crystal & symmetry & method & heat of formation [eV/atom] \\
\hline
ordered Ge$_{0.5}$Si$_{0.5}$Se$_2$ & No. 7 & r2SCAN+rVV10 & -0.38 \\